Nb2NiAl3 in No. 194, biaxially strained by -1.2% in the (10-10) plane by r²SCAN -> N(E) within ~0.4 eV of EF 0.443 states/eV per atom, strain energy 5.412 meV/atom, mean in-plane normal stress in the tension-positive convention -4.814 GPa
Ca2PdAu3In2 in No. 156 by r²SCAN -> second-order elastic constant C33 106.2 GPa, second-order elastic constant C44 28.09 GPa, Poisson's ratio νH in the Hill approximation 0.338, polycrystalline longitudinal elastic wave velocity vl 3.477 km s⁻¹, polycrystalline transverse sound velocity 1.718 km s⁻¹, Debye characteristic temperature from elastic data 205.6 K
Ru7Co in No. 225, biaxially strained by +1.6% in the (001) plane by LDA -> cell volume per atom 13.0 Å³/atom
ordered AlP0.2As0.8 in No. 44 by PBEsol -> bulk modulus B 75 GPa